At the r²SCAN level, AgInMg<sub>2</sub>S<sub>4</sub> [Cm, no. 8] shows a bulk modulus B of 55 GPa.

At the r²SCAN level, Cu2MgSnS4 [I-42m] shows a bulk modulus B of 71 GPa.

According to r²SCAN+rVV10, Cs2LiScI6 [Fm-3m] has a bulk modulus B of 19 GPa.